Computed values

We ran MACE-MPA-0 (machine-learned potential) on tin incorporated on the silicon sublattice (8-fold site) in orthorhombic CsEuSi4 (space group Pmmm) (1 in every 16 substituted) and found that its ΔE_sub is -0.02 eV.